{"formula": "RuRh", "sg": "C2", "case": "at 8 GPa", "xc": "PET-OMAD-S (machine-learned potential)", "volume [Å³/atom]": 13.0}